{"formula": "pyrite-type osmium disulfide", "sg": "#205", "case": "Cl_{S} defect, 1 out of 32", "xc": "r²SCAN", "substitutional energy [eV]": 1.29}
{"formula": "Ba2LaTaO6", "sg": "#6", "xc": "HSEsol", "computed widest DOS gap near the Fermi level E_F [eV]": 4.291, "computed E_LUMO − E_HOMO [eV]": 4.291}
{"formula": "HfZr2Se6", "sg": "P-3m1", "case": "neutral Hf vacancy, 36-atom cell", "xc": "PBE+D3(BJ)", "remark": "doubtful: the moment doesn't fit the electron count, so bands are partly filled on this k-mesh", "computed E_LUMO − E_HOMO [eV]": 0.000}
{"formula": "cubic Sc3In(111)", "case": "7.7 Å thick film", "xc": "LDA", "DOS within ~0.2 eV of E_F [states/eV per atom]": 1.665}
{"formula": "NbWCr2N2", "sg": "P4mm", "case": "(110) surface, 4.2 Å film", "xc": "GGA-PBE", "remark": "doubtful", "surface energy γ [J m-2]": 1.87}
{"formula": "α-PbO2-type tin dioxide", "case": "Ga_{Sn} defect, 1 out of 8", "xc": "MACE-MPA-0 (machine-learned potential)", "substitutional energy [eV]": 0.85}
{"formula": "cuprite cuprous oxide(111)", "case": "5.0 Å thick film", "xc": "GGA-PBE", "computed energy gap [eV]": 0.74, "expt.": "bulk Cu2O (cuprite, Pn-3m): band gap 2.1 eV"}
{"formula": "YF3", "sg": "P-3m1", "xc": "PBE0@PBE", "computed E_g^dir [eV]": 10.91}
{"formula": "alpha-quartz-type beryllium fluoride(0001)", "case": "5.2 Å thick film", "xc": "r²SCAN", "mean NN distance [Å]": 1.469, "z_max − z_min of the slab's atomic positions [Å]": 4.218, "separation of the closest pair of atoms [Å]": 1.402}
{"formula": "LaIrGe3(100)", "sg": "#107", "case": "8.9 Å thick film", "xc": "rev-vdW-DF2", "remark": "doubtful: it includes the strain energy of another functional's geometry", "surface energy γ [J m-2]": 1.11}
{"formula": "wurtzite aluminum arsenide", "case": "Be_{Al} defect, 1 out of 18", "xc": "r²SCAN", "computed widest DOS gap near the Fermi level E_F [eV]": 2.090, "computed E_LUMO − E_HOMO [eV]": 0.000, "expt.": "undoped AlAs (cubic, F-43m): band gap 2.16 eV (indirect)"}
{"formula": "Cd2SbPS6", "sg": "#8", "case": "ultrathin sheet, layer number N = 1", "xc": "PBE+D3", "conduction-band effective mass [m_e]": 0.22}
{"formula": "Mg8As4Br3Cl", "sg": "#166", "xc": "GGA-PBE", "conduction-band effective mass [m_e]": 0.28}
{"formula": "Mg2Zn2TeSe3", "sg": "#160", "xc": "GGA-PBEsol", "conduction-band effective mass [m_e]": 0.11}
{"formula": "TiSnSe4", "sg": "P2/m", "case": "sheet, 4 layers", "xc": "PBE+D3(BJ)", "work function [eV]": 5.71}
{"formula": "tetragonal tungsten disilicide", "case": "neutral B_{i} defect, W-rich case, periodic cell with 27 atoms", "xc": "GGA-PBE", "remark": "doubtful: it includes the strain energy of another functional's geometry", "formation energy [eV]": 3.48}